DFT results

Compound  Space group  System  Functional  E_surf [J m-2]
Al₂GeTe(211) surface  I-42d  -  r2SCAN meta-GGA  0.7
V3N2  C2/m  (10-1) surface  r2SCAN meta-GGA  1.7
HfTeO₅(10-2) surface  C2/c  -  r2SCAN meta-GGA  1.1
VCoP(101) surface  Pnma  -  r2SCAN meta-GGA  2.5
C40 CrSi₂(0001) surface  P6₂22  spin-unpolarized  r2SCAN meta-GGA  2.0
BaZn₂Ge₂(103) surface  I4/mmm  -  r2SCAN meta-GGA  0.6
Li₂AgGa₂(11-20) surface  R-3m  -  r2SCAN meta-GGA  0.7
CaNiIn₄(100) surface  Cmcm  spin-unpolarized  DFT (PBEsol)  0.9
HfAu  Pm-3m  (221) surface  DFT (PBEsol)  1.7
ThMo₂Si₂C(103) surface  P4/mmm  -  r2SCAN meta-GGA  2.0
spinel CdCr₂O₄(100) surface  Fd-3m  -  r2SCAN+U  1.6
β-USi₂(10-10) surface  -  -  r2SCAN meta-GGA  1.2
MgHgS₂(001) surface  P-4m2  -  r2SCAN meta-GGA  0.3
Sr₂Ru₃O₈(111) surface  C2/m  -  r2SCAN meta-GGA  0.9
half-Heusler ZrNiSn(110) surface  F-43m  spin-unpolarized  r2SCAN+rVV10  2.3
Sr₂Rh₁₂Si₇(20-21) surface  P-6  -  r2SCAN meta-GGA  1.8
ZrTiPd  Amm2  (213) surface  r2SCAN meta-GGA  1.8
Mg2NCl  R-3m  (0001) surface  r2SCAN meta-GGA  0.4
PbZrO₄(001) surface  I4₁/a  -  r2SCAN+rVV10  1.3
Hf₃SnO₈(112) surface  P-1  -  r2SCAN meta-GGA  1.4
CdSnGeSbP  P1  (001) surface  r2SCAN meta-GGA  0.5
YZrFe₄(211) surface  F-43m  -  r2SCAN meta-GGA  2.0
Sc5Si6  Cmmm  (101) surface  r2SCAN meta-GGA  1.2
Zn₂InSe₄(001) surface  I-4  -  r2SCAN+rVV10  0.2
PrAlSi  I41md  (110) surface  r2SCAN+rVV10  1.4
Nb₂C(101) surface  Pbcn  -  r2SCAN meta-GGA  3.0
CaGa2As2  P2/m  (001) surface  r2SCAN meta-GGA  0.5
ThRh₂In₂(023) surface  Cmc2₁  -  r2SCAN+rVV10  1.5
HfTiO₄(102) surface  P2₁2₁2  -  r2SCAN meta-GGA  1.2
Ba8P5Br  I-4  (110) surface  r2SCAN+rVV10  0.6
scheelite-type NaCeMo₂O₈(100) surface  I-4  -  r2SCAN+U  0.9
chalcopyrite ZnSiP2  I-42d  (110) surface  r2SCAN meta-GGA  1.0